r²SCAN+rVV10 run on m-ZrO₂(1̄11) surface, adsorbate-free, reaction Ti(OiPr)4 → Ti(OiPr)3* + OiPr* (dissociative adsorption), simulation box cross-sectional area: 1.33 nm2 (remark: the saddle covers only a later part of the step; charges from the smooth valence density) finished: QTAIM charge on the reacting Zr atom at the transition state = 2.70 e, QTAIM charge on the reacting Ti atom at the transition state = 2.26 e